* wolframite-type NiWO₄: DFT (LDA) maximum phonon frequency at Γ with the non-analytical term correction 826 cm^-1
* CsCl-type CsI: HSE06+D3 maximum phonon frequency at Γ with the non-analytical term correction 93.4 cm^-1, LO phonon frequency at Γ 93.4 cm^-1 [observed: zone-centre LO phonon = 85 cm⁻¹ (CsCl type, infrared reflectivity oscillator fit)]
* rock-salt CaO (Fm3̄m): r²SCAN+D3 maximum phonon frequency at Γ with the non-analytical term correction 574 cm^-1, LO phonon frequency at Γ 574 cm^-1 [observed: zone-centre LO phonon = 585 cm⁻¹]
* wurtzite AlN (P6₃mc): DFT-HSE06 maximum phonon frequency at Γ with the non-analytical term correction 930 cm^-1 [observed: zone-centre LO phonon = 912 cm⁻¹ (hexagonal, single crystal, E1, infrared spectroscopy)]
* anosovite-type Ta₃N₅: DFT-r2SCAN maximum phonon frequency at Γ with the non-analytical term correction 954 cm^-1
* zinc-blende ZnSe (F-43m): r²SCANh maximum phonon frequency at Γ with the non-analytical term correction 252 cm^-1, LO phonon frequency at Γ 252 cm^-1 [observed: zone-centre LO phonon = 253 cm⁻¹ (cubic, 298 K, Raman scattering)]
* m-GaTe: B3LYP (remark: it relaxed far from the starting structure) maximum phonon frequency at Γ with the non-analytical term correction 271 cm^-1
* perovskite TbMnO₃: HSEsol maximum phonon frequency at Γ with the non-analytical term correction 755 cm^-1
* tetragonal SrFe₂As₂ (I4/mmm): PBE+D3 (remark: the same as without the splitting, since it is a metal in PBE+D3) maximum phonon frequency at Γ with the non-analytical term correction 299 cm^-1
* corundum-type Mg4Ta2O9 (P-3c1): DFT (LDA) maximum phonon frequency at Γ with the non-analytical term correction 819 cm^-1
* spinel ZnCo₂O₄: PBE+D3 maximum phonon frequency at Γ with the non-analytical term correction 689 cm^-1
* monoclinic Na₂Ti₃O₇ (P2₁/m): revPBE maximum phonon frequency at Γ with the non-analytical term correction 895 cm^-1
* delafossite CuInO₂ (R3̄m): DFT-HSE06 maximum phonon frequency at Γ with the non-analytical term correction 721 cm^-1
* Mg2Si (Fm-3m): RPBE maximum phonon frequency at Γ with the non-analytical term correction 330 cm^-1, LO phonon frequency at Γ 330 cm^-1 [observed: zone-centre LO phonon = 350 cm⁻¹ (300 K, free-carrier Drude term subtracted, dispersive Fourier reflection spectroscopy)]
* wurtzite CdS: HSE06+D3 maximum phonon frequency at Γ with the non-analytical term correction 312 cm^-1 [observed: zone-centre LO phonon = 305 cm⁻¹]
* chalcopyrite ZnGeP2 (I-42d): PBE+D3 maximum phonon frequency at Γ with the non-analytical term correction 398 cm^-1